Calculated properties

compound & space group & theory & result \\
\hline
SrCa$_2$Au$_2$ & Cmc2$_1$, #36 & r2SCAN meta-GGA & N(E$_F$) including spin-orbit coupling 0.55 per eV per atom \\
Li4MgPt2Al & P-4m2 & r2SCAN meta-GGA & N(E$_F$) including spin-orbit coupling 0.29 per eV per atom; cohesive energy with SOC 3.36 eV per atom \\
Sr$_2$Ir$_4$ZnGe$_3$ & P$\bar{4}$m2, #115 & r2SCAN meta-GGA & N(E$_F$) including spin-orbit coupling 0.36 per eV per atom \\
Sr$_2$ScPt$_4$Sn$_3$ & P$\bar{4}$m2, #115 & r2SCAN meta-GGA & N(E$_F$) including spin-orbit coupling 0.51 per eV per atom \\
PtAu$_2$In$_2$Bi$_2$ & C2/m, #12 & r2SCAN+rVV10 & N(E$_F$) including spin-orbit coupling 0.35 per eV per atom \\
TiIrAu & Cmcm, #63 & r2SCAN meta-GGA & N(E$_F$) including spin-orbit coupling 0.40 per eV per atom \\
La$_4$UN$_5$ & I4, #79 & r2SCAN meta-GGA & N(E$_F$) including spin-orbit coupling 0.39 per eV per atom \\
ZrNiPt & Cmcm, #63 & r2SCAN meta-GGA & N(E$_F$) including spin-orbit coupling 0.67 per eV per atom; cohesive energy with SOC 5.91 eV per atom \\
Rh5Sn2Ge & Pbam & r2SCAN meta-GGA & N(E$_F$) including spin-orbit coupling 0.81 per eV per atom \\
Cu$_2$Au$_2$Zn$_3$ & R$\bar{3}$m, #166 & r2SCAN meta-GGA & N(E$_F$) including spin-orbit coupling 0.25 per eV per atom \\
PaAsSe & I4/mmm & r2SCAN meta-GGA & N(E$_F$) including spin-orbit coupling 0.76 per eV per atom \\
CrRuIr$_4$ & C2/m, #12 & r2SCAN meta-GGA & N(E$_F$) including spin-orbit coupling 0.88 per eV per atom; cohesive energy with SOC 5.97 eV per atom \\